DFT results

| formula | system | method | remark | binding energy E_b of the carbon 1s level with respect to the vacuum level of the surface without adsorbates (calibrated to one measured line) [eV] |
|---|---|---|---|---|
| hydroxylated α-cristobalite SiO2(101) (single silanols, 4.9 OH/nm²) | C atom (in C6H20HfN3O3Sn; bonded to 3 H and N; C-N 1.47 Å; one of 2 alike) of the adsorbed product of the step Sn-O-H* + Hf(NMe2)4 → Sn-O-Hf(NMe2)3* + HNMe2 (earlier: SnCl4 binds at O-H and loses Cl as HCl, then H2O replaces the grafted group's Cl with OH, releasing HCl (three times)), coverage = 0.61/nm2 | r²SCAN ΔSCF on r²SCAN+rVV10 geometries | its lab check passed, but had no case like this; the product may have lower forms | 291.62 |